First-principles data

Task: estimate the HSE06 on r2SCAN geometries result for an O atom (bonded to 1 In and 3 Zn; 2.41 Å from the defect) at interstitial H (charge +1; as a hydroxyl; nearest metals Zn at 2.2 Å, Zn at 2.3 Å, Zn at 2.4 Å, In at 2.8 Å and In at 2.9 Å) in amorphous In-Ga-Zn oxide (In:Ga:Zn = 5:1:6) (remark: such values missed their lab check; a learned potential made the glass; the sign means little, as η is near 1).
Answer: ¹⁷O quadrupole coupling constant (C_Q) 1.70 MHz

Task: estimate the transition-state theory on optB88-vdW//r2SCAN+rVV10 result for ZrCl4 adsorbed on a full inhibitor layer of aniline (bound by aniline → C6H6N* + ½ H2; 2.0 per nm²) on bare (110) face of tungsten (cell footprint 1.48 nm²) (remark: not checked against measurements; the reference layer relaxed to a lower form; with estimated vibrations).
Answer: Arrhenius parameter E_a of molecular desorption at 250 °C 1.98 eV, log10 of the rate coefficient for molecular desorption in s⁻¹ at 150 °C -5.9, log10 of the rate coefficient for molecular desorption in s⁻¹ at 250 °C -1.4 and log10 of the rate coefficient for molecular desorption in s⁻¹ at 350 °C 1.6

Task: estimate the ωB97X-D3(BJ) result for gaseous MoCl3(NCMe)⁻ (quintet, anion of: (acetonitrile)trichloromolybdenum).
Answer: Hirshfeld spin population on the acetonitrile ligand 0.18

Task: estimate the optB88-vdW//rev-vdW-DF2 result for CHNH* dissociation to HCN* + H* on the CoAl(110) surface exposing both Al and Co (remark: the same calculation in rev-vdW-DF2 missed its lab check).
Answer: E_a from the adsorbed reactant 1.34 eV

Task: estimate the DFT (PBEsol) result for a 4-atom Ir cluster on bare β-Mo2N(001) (unreacted with the surface) (remark: the same calculation in r2SCAN+rVV10 missed its lab check; rests on an intact structure that is metastable against reacting with the surface).
Answer: energy of the heaped or upright form less the flat-lying form 0.65 eV

Task: estimate the PBEsol on HSE06 geometries result for an O–P defect pair (ON–PSi) in beta-silicon nitride (charge +1, spin 1/2, on the N site with 3 Si at a mean 1.73 Å, about Cs symmetry, nucleus: N with 3 Si at 1.74 to 1.75 Å, 2.61 Å from the atom with the most spin) (remark: this charge is never the stable one).
Answer: a_iso(¹⁴N) 3.69 MHz, ¹⁴N dipolar HFCC A_dip (A∥ = A_iso + 2A_dip) 3.21 MHz, e²Qq/h (¹⁴N) -1.74 MHz and spin density integrated over the atom's Voronoi cell 0.064 electrons

Task: estimate the rev-vdW-DF2 result for the sublimation Ga2(C2H6NO)2(Me)4(s) → Ga2(C2H6NO)2(Me)4(g) (C2H6NO has SMILES CN(C)[O-]) (molecular crystal, space group P21/c, 2 formula units per primitive cell) (remark: this method missed its lab check on differences between like compounds; this functional's sublimation energies depend on the pseudopotentials).
Answer: static energy of sublimation ΔE_sub, phonons and molecular vibrations excluded 104.4 kJ mol⁻¹, enthalpy of sublimation at 298 K 99.3 kJ mol⁻¹, intermolecular cohesive energy (molecules fixed in their crystal conformation) 108.8 kJ mol⁻¹ and single-molecule energy change on optimisation in vacuo from the solid-state geometry -4.4 kJ mol⁻¹

Task: estimate the PBE0-D3(BJ) result for the gas-phase reaction ZnCpMe → ZnMe + Cp.
Answer: d_min(Zn-C) to the leaving ligand in the reactant 2.253 angstrom, upper end of the range of Zn–C distances to the leaving ligand in the optimized reactant structure 2.261 angstrom, total WMBO to the leaving ligand 0.40, sum of Bader atomic charges over the leaving ligand in the reactant -0.53 e and electronic dissociation energy to unrelaxed fragments 327 kJ mol⁻¹

Q: What does r2SCAN+rVV10 give for one K atom on a free-standing 1H-WS2 monolayer with an S tetravacancy, two adjacent sites vacant in both the top and bottom faces (at the first-order saddle point of the penetration path)?
A: The atom–sheet distance, measured from the sheet's mid-plane is 0.00 angstrom, the Bader charge on the K atom is 0.68 e, the Hirshfeld-partitioned spin magnetization on K is 0.01 Bohr magnetons, the net spin magnetization is 1 Bohr magnetons, the shortest K-W distance is 2.66 angstrom and the shortest K-S distance is 3.08 angstrom.

Q: What does HSE06 on r2SCAN geometries give for a Zn atom (bonded to 4 O at 1.95 to 2.08 Å) in amorphous gallium zinc oxide with an atomic Ga:Zn ratio of 1:5 (pristine, quenched model 2) (remark: such values missed their lab check; a learned potential made the glass)?
A: The nuclear quadrupole coupling constant C_Q of ⁶⁷Zn is 21.5 MHz.

Task: estimate the RPBE on rescaled r2SCAN geometries result for interstitial P in Ru (space group P63/mmc) (most stable site, P next to 6 Ru, P taken from P2 gas) (remark: not checked against measurements; the small cell strains the interstitial, raising its energy).
Answer: heat of solution without zero-point correction 2.45 eV and E_sol incl. r2SCAN ZPE 2.52 eV

Q: What does r2SCAN meta-GGA give for Sn interstitial in a-AlN (in the 0 charge state, mean over the most stable site of each cell) (remark: not checked against measurements; a learned potential made the glass; the glass settled further in some cells)?
A: The formation energy with μ_Sn = E(bulk Sn) is 2.62 eV and the solution energy relative to an isolated Sn atom is -0.51 eV.

Q: What does scalar-relativistic r2SCAN give for an isolated pair of neutral Mg and Rh atoms (lowest electronic state found, the interaction energy over the bare nuclei's repulsion) (remark: not checked against measurements)?
A: The screening function φ(1.1 Å) is 0.00800, the screening function φ(1.2 Å) is 0.00548, the screening function φ(1.3 Å) is 0.00372, the screening function φ(1.4 Å) is 0.00252, the screening function φ(1.5 Å) is 0.00170 and the screening function φ(1.6 Å) is 0.00107.

Task: estimate the r2SCAN+rVV10 result for a Pca2_1 Hf0.5Zr0.5O2 (111) slab in vacuum (5 cation layers) (polar along c, Hf and Zr ordered in alternate layers, positive face with 3 adsorbed H2O minus 1 H⁺, negative face with 3 adsorbed H2O plus 1 H⁺, all per 45 Å²) (remark: not checked against measurements).
Answer: mean M–(μ_3-O) bond distance on the face with positive bound charge 2.14 angstrom, average Bader charge of O_3c on the P+ surface -1.32 e, mean M–(μ_4-O) bond distance on the face with positive bound charge 2.17 angstrom, average Bader charge of O_4c on the P+ surface -1.34 e, mean bond distance of OH with 1 neighboring cation at the surface with positive polarization charge 2.06 angstrom and mean Bader charge on OH bonded to 1 cation at the positive polar face -0.67 e

Q: What does LC-ωPBE-D3(BJ)/SMD//B3LYP-D4 give for the aqueous oxidation of the Si-Si bond of Si(OH)-Si across the dimer of a nine-atom cage cut from Si(100) and capped with H (a cluster model of silicon) by HO2⁻ (3 extra explicit H2O, [etchant] = 1 M, multistep oxidation pathway) (remark: this method missed its lab check)?
A: The complexation free energy at 25 °C (reactant complex minus separated reactants) is -19.6 kJ mol⁻¹, the Gibbs free energy of the first transition state (Si-O bond formation) relative to the separated reactants at 25 °C is 22.8 kJ mol⁻¹, the Gibbs energy of the addition intermediate at 25 °C measured from the isolated reactants is 7.3 kJ mol⁻¹, the G(TS2) − G(separated reactants) for Si–O bond making, Si–Si and O–O bond breaking and H transfer at 25 °C is 35.5 kJ mol⁻¹ and the relative Gibbs energy of the post-reaction complex (25 °C, separated reactants as zero) is -503.4 kJ mol⁻¹.

Q: What does RPBE//rev-vdW-DF2 give for AlF_ads + H_ads → Al_ads + HF_ads on the (111) surface of molybdenum (remark: this method puts whole depositions too far uphill)?
A: The energy change of the surface reaction, each species adsorbed on its own is 1.60 eV.

Task: estimate the DD-PBE0 on HSE06 geometries result for Si incorporated on the Zr sublattice (SiZr) in baddeleyite (zirconium dioxide) (charge -1, spin 1/2, about C1 symmetry, nucleus: Si with 3 O at 1.66 to 1.69 Å, part of the defect and with the most spin) (remark: the isotropic part lacks core polarization).
Answer: Si-29 contact hyperfine constant -1626 MHz and A_dip(²⁹Si) (A∥ = A_iso + 2A_dip) -59.6 MHz

Q: What does r2SCAN+rVV10 give for a C atom (in C10H14IrO4; bonded to O and 2 C; C-O 1.25 Å, C-C 1.42 to 1.51 Å; one of 2 alike) of the adsorbed product of the step O-H* + Ir(acac)3 → O-Ir(acac)2* + Hacac on (0001)-oriented α-Al2O3 with its surface hydroxylated to 15.3 bridging OH per nm² (surface coverage 0.73 nm⁻²) (remark: the product may have lower forms)?
A: The vertical position with respect to the top non-H surface atom prior to adsorption is 3.1 angstrom.

Q: What does r2SCAN ΔSCF on r2SCAN+rVV10 geometries give for a surface Hf atom (bonded to 6 O, and to N of the adsorbate; 3.2 Å below the adsorbate-free surface's top heavy atom) beside intact adsorbed NEt3 on HfO2 (amorphous, 6.7 surface OH per nm²) (surface coverage 0.84 nm⁻²) (remark: its lab check passed, but had no case like this; one small patch, and a learned potential made the glass; its calibration, in a metal, may not carry over; less sure for a transition metal in a compound)?
A: The Hf 4f7/2 binding energy (referenced to the vacuum level of the adsorbate-free surface, calibrated to one measured line) is 20.79 eV.

Task: estimate the r2SCAN meta-GGA result for a free-standing (110) slab, 0.7 nm thick, of tantalum (space group Im-3m) (3-atomic-layer slab, ordered Cl adsorption on the top side at a coverage of 6.5 × 10¹⁴ atoms/cm²).
Answer: electronic density of states D(E_F) per atom of the conducting material 1.12 states/(eV atom)

Task: estimate the ωB97M-V/C-PCM//B3LYP-D4 result for the aqueous cleavage of the Ge-Ge bond of Ge(OH)3-GeH3 (a cluster model of germanium) by water (3 further explicit waters, in pure water, associative path) (remark: this method missed its lab check).
Answer: complexation free energy at 25 °C (reactant complex minus separated reactants) 10.1 kJ mol⁻¹, relative free energy ΔG of the adduct IM1 at 25 °C (separated reactants taken as zero) 87.6 kJ mol⁻¹, free energy of the second transition state (Ge–Ge bond breaking) with respect to the isolated reactants at 25 °C 159.6 kJ mol⁻¹, relative Gibbs energy ΔG of INT2 (bond cleaved, incoming group bound to the central atom, 25 °C, separated reactants as zero) 162.9 kJ mol⁻¹, Gibbs free energy of TS3 (2 H transfers) relative to the separated reactants at 25 °C 162.7 kJ mol⁻¹ and relative Gibbs energy of the post-reaction complex (25 °C, separated reactants as zero) 13.4 kJ mol⁻¹

Task: estimate the RPBE//r2SCAN+rVV10 result for the etch step (*Ge)2(*GeCl)SiCl → the surface without it + SiCl2(g) (SiCl2 leaving, with its neighbour's Cl; Ge in place of three of the site's Si neighbours) on Si(100)-(2×1), with one Cl on each dimer atom (1.18 nm² cell) (remark: r2SCAN+rVV10 missed its lab check on desorption; for the first to leave a perfect terrace).
Answer: reaction energy to the separated products 2.61 eV and E_des of the gaseous product -0.41 eV

Task: estimate the ωB97M-V/SMD//B3LYP-D4 result for the first transition state in the aqueous cleavage of the Si-O bond of Si(OH)F2-OSi(OH)3 (a cluster model of SiO2) by OH⁻ (3 further explicit waters, etchant at 1 mol/L, associative path; at this point: Si-O forms and H transfer).
Answer: Si–O(leaving group) Wiberg bond index 0.74, IAO charge on the central Si atom 1.99 e, IAO partial charge of the leaving oxygen atom -1.03 e and WBI(Si–O, forming) 0.25

Q: What does rev-vdW-DF2 give for the reaction N2H4* + Cl* → NH2NH* + HCl* on the Rh(211) surface (remark: freeing the products takes more than this barrier; a reactant or product has no intact minimum)?
A: The N–H distance in the transition state, breaking bond is 2.39 angstrom, the r(H···Cl) of the newly forming bond in the transition structure is 1.31 angstrom, the magnitude of the TS imaginary frequency with the slab atoms held fixed is 234 cm⁻¹, the Q_ads^TS (Bader, net) is -0.13 e and the E_ZPE(TS) − E_ZPE(IS) is -0.17 eV.